Simulation summary

| Compound | Symmetry | System | Theory | Nearest-neighbor Ca-O distance (charge state 0) [Å] | Ca off-site displacement, q = 0 [Å] |
|---|---|---|---|---|---|
| YAG (YAG) | Ia-3d | Ca_{Y} center | r2SCAN | 2.30 | 0.08 |